First-principles data

According to PBE, ordered Ta0.5Nb0.5Ru (P4/mmm, no. 123) (remark: doubtful: it includes the strain energy of another functional's geometry) has an energy of formation of -0.27 eV/atom.

According to PBEsol, Ta2Mo2Co11Ni (Amm2, no. 38) ((001)-plane biaxial strain: -2.25%) has a longest distance from Ta to its first shell of neighbours of 2.558 Å and a strain normal to the (001) plane of 1.866 %.

At the PBE level, Al6C3P2 (R-3m, no. 166) shows an energy of formation of -0.16 eV/atom.

At the MACE-MPA-0 (machine-learned potential) level, ordered EuS0.5Te0.5 (P4/mmm, no. 123) shows a shear modulus (Hill average) of 26.73 GPa, a Young's modulus (Hill average) of 66.12 GPa, an elastic constant C11 of 74.67 GPa, an elastic constant C12 of 34.76 GPa, an elastic constant C13 of 13.56 GPa and an elastic constant C33 of 103.6 GPa.